{"formula": "BaAu3GaS4", "sg": "Pc", "xc": "r2SCAN meta-GGA", "magnetic moment [μB per atom]": 0.00}
{"formula": "LaRhB", "sg": "Pbam", "xc": "r2SCAN meta-GGA", "magnetic moment [μB per atom]": 0.00}
{"formula": "Ca2FeNbO6", "sg": "P2_1/c", "xc": "r2SCAN meta-GGA", "magnetic moment [μB per atom]": 0.00}
{"formula": "Tl3GaSb4", "sg": "I-43m", "xc": "r2SCAN+rVV10", "magnetic moment [μB per atom]": 0.00}
{"formula": "Hf2Co3Al", "sg": "P6_3/mmc", "xc": "r2SCAN meta-GGA", "remark": "the magnetic order is undecided", "magnetic moment [μB per atom]": 0.00}
{"formula": "Ta5C3", "sg": "Pbca", "xc": "r2SCAN meta-GGA", "magnetic moment [μB per atom]": 0.00}
{"formula": "Ni3VO5", "sg": "P-1", "xc": "r2SCAN+U", "magnetic moment [μB per atom]": 0.00}
{"formula": "Ti5As2", "sg": "Cmmm", "xc": "r2SCAN+rVV10", "magnetic moment [μB per atom]": 0.00}
{"formula": "Cu2Sb", "sg": "P4/nmm", "xc": "r2SCAN+rVV10", "magnetic moment [μB per atom]": 0.00}
{"formula": "Co2FeRuS5", "sg": "I-4", "xc": "r2SCAN+rVV10", "magnetic moment [μB per atom]": 0.09}
{"formula": "Y2ZrGeSe6", "sg": "P-1", "xc": "r2SCAN+rVV10", "magnetic moment [μB per atom]": 0.00}
{"formula": "Co2Sc2Se5", "sg": "R-3m", "xc": "r2SCAN+rVV10", "magnetic moment [μB per atom]": 0.00}
{"formula": "BC3N", "sg": "R3m", "xc": "r2SCAN meta-GGA", "magnetic moment [μB per atom]": 0.00}
{"formula": "ZrMoO5", "sg": "P2_1/c", "xc": "r2SCAN meta-GGA", "magnetic moment [μB per atom]": 0.00}
{"formula": "Ca2MnTc3O9", "sg": "Pnma", "xc": "HSE06 hybrid DFT", "magnetic moment [μB per atom]": 0.00}
{"formula": "Sr3BiO5", "sg": "P-1", "xc": "r2SCAN meta-GGA", "magnetic moment [μB per atom]": 0.00}